Formula & Space group & Functional & Lowest q = 0 optical phonon frequency ν_opt (minus sign if imaginary) [cm-1] \\
\hline
Sn2SiGe3 & P3m1 & optB88-vdW & 41.37 \\